Simulation summary

[r²SCAN] BaAu3 [P6/mmm]: ρ = 10.74 g/cm3, E_hull (compound itself excluded from the hull) = 44 meV per atom, E_coh = 3.66 eV atom⁻¹, electronic DOS g(EF) = 0.36 per eV per atom
[r²SCAN] NaMg(SO4)F [C2/c]: ρ = 2.95 g/cm3, E_hull (compound itself excluded from the hull) = -13 meV per atom, E_coh = 4.64 eV atom⁻¹
[r²SCAN] yttrium thorium iron carbide (Y2Th2FeC3) [Immm]: ρ = 7.81 g/cm3, E_coh = 6.29 eV atom⁻¹, electronic DOS g(EF) = 0.375 per eV per atom
[r²SCAN] chalcopyrite AgAlS2 [I-42d]: ρ = 3.89 g/cm3, E_hull (compound itself excluded from the hull) = -79 meV per atom, E_coh = 4.01 eV atom⁻¹; vs measured: density = 3.94 g/cm³ (chalcopyrite)
[r²SCAN] lithium antimonide (LiSb2) [P4/mbm]: ρ = 5.77 g/cm3, E_hull (compound itself excluded from the hull) = 86 meV per atom, E_coh = 2.47 eV atom⁻¹, electronic DOS g(EF) = 0.39 per eV per atom
[r²SCAN+rVV10] lithium aluminum hydride (Li6Al5H5) [R-3m]: ρ = 1.70 g/cm3, E_hull (compound itself excluded from the hull) = 31 meV per atom, E_coh = 2.80 eV atom⁻¹, electronic DOS g(EF) = 0.10 per eV per atom
[r²SCAN+rVV10] sodium copper sulfide (NaCu2S2) [Pnnm]: ρ = 3.99 g/cm3, E_hull (compound itself excluded from the hull) = 61 meV per atom, E_coh = 3.69 eV atom⁻¹, electronic DOS g(EF) = 0.42 per eV per atom
[r²SCAN+rVV10] Ra-Ac-Bi compound RaAc3Bi4 [Pm-3m]: ρ = 8.59 g/cm3, E_hull (compound itself excluded from the hull) = 103 meV per atom, E_coh = 4.03 eV atom⁻¹, electronic DOS g(EF) = 0.55 per eV per atom
[r²SCAN+rVV10] BaCuSeF [P4/nmm]: ρ = 6.19 g/cm3, E_hull (compound itself excluded from the hull) = -31 meV per atom, E_coh = 4.76 eV atom⁻¹
[r²SCAN] magnesium cobalt boride (MgCo2B2) [I4/mmm]: ρ = 5.67 g/cm3, E_hull (compound itself excluded from the hull) = -1 meV per atom, E_coh = 4.92 eV atom⁻¹, electronic DOS g(EF) = 0.21 per eV per atom
[r²SCAN] La-Pt compound La4Pt3 [I-43d]: ρ = 9.88 g/cm3, E_hull (compound itself excluded from the hull) = 11 meV per atom, E_coh = 5.79 eV atom⁻¹, electronic DOS g(EF) = 1.14 per eV per atom
[r²SCAN+rVV10] rubidium yttrium oxide (RbYO2) [R-3m]: ρ = 5.08 g/cm3, E_hull (compound itself excluded from the hull) = -133 meV per atom, E_coh = 5.74 eV atom⁻¹